DFT results

GaN (gallium nitride), pair made of calcium at the gallium position and scandium at the gallium position, charge -1, atom: Ca with 4 N at 2.22 to 2.24 Å, part of the defect / PBEsol ΔSCF on r2SCAN geometries (remark: such values missed their lab check, which had only other elements) / Ca 2p core-level binding energy shift relative to substitutional Ca on the Ga site in charge state -1 0.04 eV
CaF2 (calcium fluoride) [Fm-3m, no. 225], fluorine divacancy, charge 0, atom: Ca with 6 F at 2.34 to 2.35 Å, 2.4 Å from the defect / r2SCAN ΔSCF (remark: such values missed their lab check, which had only other elements) / Ca 2p binding energy shift with respect to the pristine bulk -1.70 eV / initial-state contribution to the Ca 2p core-level shift relative to the perfect crystal -0.29 eV / ΔE_B(Ca 2p) due to final-state effects (vs. the pristine host) -1.41 eV